According to HSE06, P-4m2 AlGaAs2(112) [zincblende (110)] on P-4m2 Ga2AsP(112) [zincblende (110)], fit 3 (remark: not checked against measurements) has a barrier height for holes going from AlGaAs2 to Ga2AsP of -0.02 eV and a barrier height for electrons going from Ga2AsP to AlGaAs2 of -0.02 eV.
According to r2SCAN+rVV10 with dielectric-dependent hybrid r2SCAN band edges, P-4m2 AlInAs2(112) [zincblende (110)] on F-43m CdSe(110), fit 2 (remark: not checked against measurements) has a barrier height for holes going from AlInAs2 to CdSe of 0.77 eV and a barrier height for electrons going from CdSe to AlInAs2 of 0.60 eV.